{"formula": "Nb3WO8", "sg": "C222, #21", "xc": "revPBE", "remark": "doubtful: the cell and its end members may not have kept one structure", "energy of mixing from NbO2 and WO2 in the I41/amd structure [meV/atom]": -12.93}